Simulation summary

rev-vdW-DF2//r2SCAN+rVV10 predicts that TiCl4 adsorbed on a full inhibitor layer of aniline (bound by aniline → C6H6N* + ½ H2; 1.9 per nm²) on pristine Ru(0001) (simulation cell cross-section 1.57 nm²) (remark: not checked against measurements) has a molecular adsorption energy (negative if bound) of -2.26 eV.
r2SCAN+rVV10 gives acetic acid adsorbed on OH-terminated amorphous SiO₂ (4.1 OH nm⁻²) (simulation cell cross-section 1.45 nm²) (remark: not checked against measurements; one patch of a glass that a learned potential made; the slab has a lower form) a molecular adsorption energy (negative if bound) of -1.10 eV.
r2SCAN+rVV10 predicts that bis(tert-butylimido)bis(dimethylamido)molybdenum adsorbed on a full inhibitor layer of acetic acid (bound by AcOH + NH2* → C2H3O2* + NH3; 4.3 per nm²), less one molecule per cell, on amorphous Si₃N₄ with 4.3×10¹⁴ cm⁻² NH₂ and 4.3×10¹⁴ cm⁻² NH (simulation cell cross-section 1.16 nm²) (remark: not checked against measurements; one patch of a glass that a learned potential made; the slab has a lower form) has a molecular adsorption energy (negative if bound) of -0.99 eV.
r2SCAN+rVV10 predicts that (tert-butylimido)tris(dimethylamido)tantalum adsorbed on a full inhibitor layer of butanethiol (bound by BuSH → C4H9* + S* + ½ H2; 2.7 per nm²) on pristine W(110) (simulation cell cross-section 1.48 nm²) (remark: not checked against measurements) has a molecular adsorption energy (negative if bound) of -0.92 eV.
ωB97M-V//r2SCAN+rVV10 predicts that (cyclopentadienyl)tris(dimethylamido)hafnium adsorbed on a full inhibitor layer of hexanethiol (bound by HexSH + OH* → C6H13S* + H2O; 4.2 per nm²), less one molecule per cell, on amorphous HfO2 with 6.7 OH per nm² (1.19 nm² cell) (remark: not checked against measurements; one patch of a glass that a learned potential made; the reference layer relaxed to a lower form) has a molecular adsorption energy (negative if bound) of -1.07 eV.
r2SCAN+rVV10 predicts that MoCl5 adsorbed on a-WO₃ surface (4.1 OH nm⁻²) representing the native oxide of tungsten (simulation cell cross-section 1.46 nm²) (remark: not checked against measurements; one patch of a glass that a learned potential made) has a molecular adsorption energy (negative if bound) of -1.43 eV.
r2SCAN+rVV10 predicts that (cyclopentadienyl)trimethoxohafnium adsorbed on OH-terminated amorphous Al₂O₃ (7.2 OH nm⁻²) (simulation cell cross-section 1.11 nm²) (remark: not checked against measurements; one patch of a glass that a learned potential made; the slab has a lower form) has a molecular adsorption energy (negative if bound) of -2.03 eV.
HSE06-D3(BJ)//r2SCAN+rVV10 predicts that TiCl4 adsorbed on a full inhibitor layer of bis(dimethylamino)dimethylsilane (bound by SiMe2(NMe2)2 + H* → SiC4H12N* + C2H7N; 2.0 per nm²) on OH-terminated amorphous TiO₂ (4.1 OH nm⁻²) (simulation cell cross-section 1.46 nm²) (remark: not checked against measurements; one patch of a glass that a learned potential made) has a molecular adsorption energy (negative if bound) of -0.76 eV.
optB88-vdW//r2SCAN+rVV10 gives trimethylaluminium adsorbed on a full inhibitor layer of acetic acid (bound by AcOH → C2H3O2* + ½ H2; 6.7 per nm²) on pristine Cu(111) (simulation cell cross-section 1.48 nm²) (remark: not checked against measurements) a molecular adsorption energy (negative if bound) of -0.48 eV.
r2SCAN+rVV10 gives MoCl5 adsorbed on a full inhibitor layer of pyrrole (bound by pyrrole → C4H4N* + ½ H2; 4.6 per nm²) on pristine Mo(110) (simulation cell cross-section 1.54 nm²) (remark: not checked against measurements; the adsorbed precursor is ionized, so this holds only at about one per cell) a molecular adsorption energy (negative if bound) of -2.31 eV.
optB88-vdW//r2SCAN+rVV10 gives bis(cyclopentadienyl)ruthenium adsorbed on hydroxylated m-ZrO₂(1̄11) with 4.5 × 10¹⁴ bridging OH/cm² (simulation cell cross-section 1.33 nm²) (remark: not checked against measurements) a molecular adsorption energy (negative if bound) of -0.91 eV.
r2SCAN+rVV10 gives HfCl4 adsorbed on a full inhibitor layer of butylphosphonic acid (bound by BuPO3H2 → PC4H10O3* + H*; 3.8 per nm²) on bare C54 TiSi₂(001) surface (simulation cell cross-section 1.57 nm²) (remark: not checked against measurements; the slab has a lower form) a molecular adsorption energy (negative if bound) of -1.36 eV.